Simulation summary

clean Pd(111), surface Pd atom (bonded to 9 Pd, and to Cl of the adsorbate; level with the adsorbate-free surface's top heavy atom; one of 2 alike) beside intact adsorbed MoO2Cl2, coverage 0.95 × 10¹⁴ cm⁻² by RPBE ΔSCF on r2SCAN+rVV10 geometries (remark: its lab check passed, but had no case like this; at best metastable, as a reacted form is lower) → E_B(Pd 3d5/2) (E_F = 0, calibrated to one experimental line) 335.17 eV, Pd 3d5/2 chemical shift referenced to the substrate's own Pd 3d5/2 line 0.08 eV